We ran DFT (PBEsol) on WMo4 (space group Fmmm) and found that its lattice constant a is 3.139 Å, its lattice constant b is 4.439 Å, its lattice constant c is 22.17 Å, its density is 12.21 g/cm³, its mean distance to the nearest neighbour is 2.712 Å and its shortest distance between two atoms is 2.709 Å.